Calculated properties

- β-Si$_3$N$_4$(0001) with mixed OH/NH termination (6.0 and 6.0 groups per nm², respectively), reaction O-[C3H9Si]* + Ru(EtCp)2 → O-Ru(EtCp)* + [C3H9Si]EtCp (Ru(EtCp)2 = bis(ethylcyclopentadienyl)ruthenium) at a full inhibitor layer of (dimethylamino)trimethylsilane (bound by SiMe3(NMe2) + H* → SiC3H9* + C2H7N; 2.0 per nm²), less one molecule per cell,, A = 1.50 nm², P = 10 Pa: transition-state theory on ωB97M-V//r²SCAN+rVV10 (remark: not checked against measurements; from a constrained structure, not a true saddle; the final products' energy is unknown; the slab has a lower form; with estimated vibrations) log10 of the net rate per site in s⁻¹ at 150 °C, ignoring competing reactions -58.4, log10 of the net rate per site in s⁻¹ at 250 °C, ignoring competing reactions -47.4, log10 of the net rate per site in s⁻¹ at 350 °C, ignoring competing reactions -39.9
- HCl/Ni(111): optB88-vdW//rev-vdW-DF2 (remark: the same calculation in rev-vdW-DF2 missed its lab check) energy of adsorption (negative = exothermic) -0.26 eV
- Si(001)-2×1 surface without adsorbates, band of the rock of SiH3 bonded to C (mixed with the motion of the slab's own bonds; skeletal bend at C bonded to four Si; the lower in wavenumber of 2 such; one mode per cell) at the reacting site after the step SiH4(g) → SiH3* + H* (at the two atoms of one dimer (bare Si and bare C)), cell area 2.4 nm²: rev-vdW-DF2 (remark: the product may have lower forms) ω$_{harm}$ 515 cm^-1
- low-density a-InGaZnO$_4$ (ρ = 4.75 g/cm³), O atom (neighbours Ga at 1.85 Å (which has 4 O), In at 2.09 Å (4 O), In at 2.39 Å (6 O); 3.19 Å from the defect) at an O vacancy (charge +1; the missing O was bonded to 3 In; nearest metals In at 2.0 Å, In at 2.3 Å, In at 2.4 Å, Ga at 3.3 Å and Ga at 3.7 Å): HSE06 on r²SCAN geometries (remark: a learned potential made the glass; this form is never the stable one in HSE06) atomic s spin population ρ$_s$ in the PAW sphere 0.006 electrons, p-orbital spin population in the atom's PAW sphere 0.085 electrons
- single interstitial Cu atom in a-Ta$_{75}$Si$_{25}$, largest interstitial voids as initial sites, relaxed, arithmetic mean over sites: r2SCAN (remark: a learned potential made the glass) Bader charge of Cu at the transition state of the easiest hop -0.85 e, Bader volume of Cu at the transition state of the easiest hop 14.3 Å³, magnetic moment of Cu at the easiest hop's saddle 0.0 Bohr magnetons, distance from Cu to its nearest atom at the easiest hop's saddle 2.31 Å
- rhombohedral antimony telluride, boron atom occupying a tellurium lattice site, at the 6c position, 3 × Sb at ⟨d⟩ = 3.00 Å: HSE06 d$_{min}$(B–Te), q = -1 2.21 Å, B off-site displacement, q = -1 0.38 Å, d$_{min}$(B–Sb), q = -2 2.26 Å, B off-site displacement, q = -2 0.64 Å, d$_{min}$(B–Sb), q = -3 2.20 Å, B off-site displacement, q = -3 0.58 Å
- polar orthorhombic (Pca21) HfO2 with Nd on 6.25% of the cation sites and compensating vacancies on 1.56% of the O sites, (111) film at +2% biaxial strain, one quasi-random Hf30Nd2O63 cell, single domain, axis 1 the long one and 3 along the polarization as counted from fluorite: r²SCAN+rVV10 clamped-ion e33 0.56 C/m², internal-strain term of e33 -2.18 C/m², C33 at fixed internal atomic coordinates 421 GPa
- polar orthorhombic (Pca21) Hf$_{0.25}$Zr$_{0.75}$O$_2$ with Ge on 3.12% of the cation sites, cell and ions relaxed to zero stress, single Zr$_{24}$Hf$_7$GeO$_{64}$ SQS cell: r²SCAN+rVV10 tr(ε^S)/3 (static, relative) 24.4, clamped static relative permittivity along a (long axis) 20.5, constant-strain static dielectric constant, b-axis component 26.4, static relative permittivity ε$_r$ along the polar c-axis at constant strain 26.3
- 4-layer stack of GaS in AbbA BccB AbbA BccB stacking, registry given bottom first, anions in caps: rev-vdW-DF2 (remark: not checked against measurements) lattice constant set equal to that of the freestanding monolayer 3.600 Å, interlayer binding energy E$_b$ per interface 15.89 meV/Å², out-of-plane potential difference (top minus bottom, in vacuum) -15.6 mV, perpendicular 2D polarization P$_⊥$ (positive from bottom to top) -0.138 pC/m
- WC (tungsten carbide) (#187), free-standing (11$\bar{2}$0) nanofilm (thickness 0.44 nm), number of atomic layers: 3, T: 300 K, transport axis: [0001]: PBEsol on rescaled r²SCAN geometries (remark: not checked against measurements; functionals differ widely on its moments) ballistic-limit G/W (chemical potential shift Δμ = -0.2 eV) 6.28 G₀/nm, ballistic-limit G/W (chemical potential shift Δμ = -0.1 eV) 7.14 G₀/nm, ballistic-limit G/W (chemical potential shift Δμ = +0.1 eV) 5.92 G₀/nm, ballistic-limit G/W (chemical potential shift Δμ = +0.2 eV) 6.31 G₀/nm
- borophosphosilicate glass (Si$_{28}$B$_6$P$_4$O$_{75}$, B:P:Si = 3:2:14), reaction B-O + H2 → B-H + H-O of one molecule with one B-O bond, at one 1.35 Å bond picked for a low transition state, with the attacked B bonded to 3 O, and the leaving O to 1 B and 1 Si at an angle of 134° to the bond, with the molecule beside it, before it reacts: r²SCAN+rVV10 (remark: the glass is a bond-switching model) B–O distance (attacked atom to leaving atom) 1.35 Å, d(B–H) between the attacked atom and the attacking atom from the molecule 2.64 Å, H–H separation between the attacking and transferring atoms of the molecule 0.75 Å, leaving O–transferred H separation 3.10 Å
- Sn-substituted GaN (P63mc, Ga-site dopant fraction 2.08%, dopant density 9.2×10²⁰ cm⁻³), neutral dopants arranged periodically, fixed undoped r2SCAN cell, without spin-orbit interaction: TASK on r²SCAN geometries (remark: not checked against measurements) number of delocalised electrons contributed per dopant 1
- H-free amorphous silicon oxycarbide with 9 at.% C (Si$_{42}$C$_{10}$O$_{64}$ model), reaction Si-C + HF → Si-F + H-C of one molecule with one Si-C bond, for the bond that gave the lowest TS in the search: PBE0-D3(BJ) on r²SCAN+rVV10 geometries (remark: barely checked against measurements; the glass is a bond-switching model; probably about 0.2 eV too low, to judge by coupled cluster on molecules) energy barrier relative to the most stable pre-reaction complex at the bond 1.36 eV
- amorphous gallium zinc oxide with an atomic Ga:Zn ratio of 5:1, Ga atom (neighbours O at 1.86, 1.88, 1.96 and 2.00 Å; H at 1.78 Å; nearest metal Ga at 3.00 Å; 1.78 Å from the defect) at an O vacancy holding one H (charge 0; as H on metal; the missing O was bonded to 3 Ga; nearest metals Ga at 1.6 Å, Ga at 1.8 Å, Ga at 2.0 Å, Ga at 3.5 Å and Ga at 3.5 Å): HSE06 on r²SCAN geometries (remark: not checked against measurements; a learned potential made the glass; the structure isn't a minimum in HSE06; this method's Ga and In couplings were 30 to 70% too small in two measured radicals; the isotropic part lacks core polarization; this form is never the stable one in HSE06) isotropic ⁶⁹Ga hyperfine interaction A$_{iso}$ 311 MHz, smallest-magnitude principal value of the ⁶⁹Ga hyperfine tensor 292 MHz, gallium-69 principal hyperfine parameter A of intermediate magnitude 294 MHz, ⁶⁹Ga hyperfine tensor eigenvalue of greatest magnitude 348 MHz
- single interstitial Cu atom in a-Si$_2$N$_2$O, lowest-energy site per supercell, averaged over supercells: r2SCAN (remark: not checked against measurements; a learned potential made the glass; the guest binds to a flaw of the glass in some cells) E(1+/1-) - E$_{VBM}$ 1.96 eV
- initially bare AlN(10$\bar{1}$0) surface at HBr coverage of 2.2 nm⁻², reaction HBr(g) → HBr(surface, split or whole), 0.93 nm² surface cell: rev-vdW-DF2//r²SCAN+rVV10 (remark: not checked against measurements) integral reaction energy at this coverage, averaged from zero coverage -3.45 eV, avg. reaction energy, initial coverage 1.1 nm⁻², final coverage as stated -3.65 eV
- aqueous [IrCl6]²⁻, octahedral, doublet: B3LYP-D4/C-PCM with no outer waters interatomic distance between bonded iridium and chlorine atoms 2.370 Å
- amorphous In-Ga-Zn oxide (In:Ga:Zn = 4:2:3), O atom (bonded to 3 In and 1 Zn; 3.46 Å from the defect) at an O vacancy (charge 0; the missing O was bonded to 3 In; nearest metals In at 1.6 Å, In at 2.0 Å, In at 2.2 Å, Ga at 3.0 Å and Zn at 3.2 Å): r2SCAN (remark: such values missed their lab check; a learned potential made the glass) ¹⁷O NMR quadrupolar coupling parameter C_Q -4.16 MHz, asymmetry η$_Q$ of the quadrupole coupling tensor 0.30
- hydroxylated m-HfO$_2$($\bar{1}$11) with 2.3 terminal and 2.3 bridging OH groups per nm², reaction O-H* + HfCp(NMe2)3 → O-Hf(NMe2)3* + CpH (first ligand exchange), 1.31 nm² surface cell: rev-vdW-DF2//r²SCAN+rVV10 (remark: not checked against measurements) pre-reaction adsorption energy, negative when bound -0.81 eV, reaction energy from separated reactants to separated products -2.21 eV, pre-desorption reaction energy, from separated reactants to adsorbed products -2.63 eV, energy of desorption of the gaseous product 0.42 eV
- Ga(H$_2$O)$_6$³⁺ (aq), octahedral, S = 0: ωB97M-V/SMD//B3LYP-D4 with no outer waters HOMO eigenvalue -13.334 eV, LUMO energy level (E$_{LUMO}$, potentially a diffuse state) 0.024 eV, continuum-model energy of solvation -2002.0 kJ/mol, total dipole moment (COM origin) 5.44 D
- aqueous HF + Si(OH)$_3$(OGa(OH)$_2$(H$_2$O)) reaction that gives Si(OH)$_4$ + GaF(OH)$_2$(H$_2$O), purely implicit solvation in pure water, undissociated molecules at 1 M: ωB97M-V/SMD//B3LYP-D4 (remark: checked against only a few measurements; the continuum hydrates HF too weakly) ΔG at 25 °C -30.7 kJ/mol, ΔE$_{elec}$ of reaction -13.9 kJ/mol
- bare C54-TiSi2(001), Cl atom (in Cl3Ti; bonded to Ti, and to Ti of the surface; one of 3 alike) of reacted TiCl4 (split into Cl3Ti (on Si and Ti) and Cl (on Ti)), coverage 0.64 per nm²: PBEsol ΔSCF on r²SCAN+rVV10 geometries (remark: not checked against measurements; the thin slab distorts; the surface is metastable, as it has a lower form; other products may be lower) Cl 2p3/2 binding energy shift relative to Cl bonded to Ti in gas-phase TiCl$_4$ (work function of the adsorbate-free surface added) -2.89 eV
- Ru(CF3C(O)CC(CF3)O)(hfac)(CO)2 adsorbed on Ru(0001), hfac: hexafluoroacetylacetonate: rev-vdW-DF2 longest C-C bond length in the adsorbate 1.53 Å, d$_{max}$(C-F) within the adsorbate 1.39 Å
- gas-phase dissociative ionization e⁻ + Bi(vinyl) → Bi⁺ + C2H3 + 2 e⁻: PBE0-D3(BJ)//ωB97X-D3(BJ) (remark: not checked against measurements; an atom's spin-orbit lowering may be too small) 0 K thermochemical limit for the reaction 9.53 eV
- the gas-phase dissociative electron attachment e⁻ + MgClBr → MgCl + Br⁻: r²SCAN-D4//ωB97X-D3(BJ) (remark: not checked against measurements) 0 K thermochemical limit for the reaction 0.76 eV
- unsupported 6-cation-layer (101) slab cleaved from ferroelectric o-ZrO$_2$ (Pca21), polar c axis, bare surfaces: LDA on r²SCAN+rVV10 geometries (remark: not checked against measurements) bulk energy difference ΔE, parent phase minus monoclinic (P21/c) phase 40.1 meV per cation
- gaseous W(NtBu)(NMe2)⁺, singlet, cation of: (tert-butylimido)(dimethylamido)tungsten: ωB97M-V//ωB97X-D3(BJ) (remark: a ground state's spin is unsure; spin-contaminated) S–T gap E$_{triplet}$ − E$_{singlet}$ (without ZPVE) 0.13 eV
- alpha-cristobalite SiO$_2$ (101) surface carrying 4.9 × 10¹⁴ single silanols/cm², band of the O-H stretch of OH bonded to Si (2 modes per cell) at the reacting site before the step O-H* + SiMe2(NMe2)2 → O-SiMe(NMe2)2* + CH4, cell area 1.6 nm²: PBEsol (remark: not checked against measurements) infrared intensity per cell for polarization perpendicular to the surface 2.9 km/mol
- interstitial N at the coincidence interface of tetragonal MoSi2(110) with N-terminated TiN(111), area per solute 0.71 nm², supercell with 4:9 surface cells, rotation angle 0.1°, in-plane strains in TiN of 0.9% and 0.6%: RPBE (remark: the same calculation in r2SCAN missed its lab check; an idealized interface, with no sites tried inside the TiN; the fracture surfaces are metastable) change in Griffith work of interfacial separation per solute atom (Rice-Wang, negative if embrittling), solute on the TiN fracture surface 0.06 eV
- MeSH adsorbed on bare θ-TaN(0001), ending in Ta, not dissociated, surface concentration 1.12E14 cm-2: vdW-DF2 (remark: the surface is metastable, as it has a lower form; at best metastable, as a reacted form is lower in r2SCAN+rVV10) shortest bond from adsorbate S to surface Ta 2.54 Å
- wurtzite GaN with Lu on 16.7% of the cation sites, (0001) film at -1% biaxial strain, one quasi-random Ga40Lu8N48 cell, lowest unconstrained path found for polarization reversal in 48 formula units: HSE06 on r²SCAN+rVV10 geometries (remark: not checked against measurements) switching barrier E$_b$ 94.2 meV per formula unit
- outward B diffusion at Cu(111), 2.0 × 10¹⁴ B atoms/cm², migration from the most favorable site 2.15–4.3 Å deep to the most favorable one no deeper than 2.15 Å: rev-vdW-DF2 (remark: not checked against measurements) overall ΔE‡ (no ZPE correction) 0.97 eV, ZPE(TS) − ZPE(IS) -0.04 eV, preexponential factor A at 300 °C 1e+13 s⁻¹